Crystal; Symmetry; System; Functional; Longest distance from Ni to its first shell of neighbours [Å]; Mean transverse strain [%]
Au2Ni3Sn2; C2/m; -1.5% uniaxial strain along [001]; DFT-PBE; 2.683; 0.678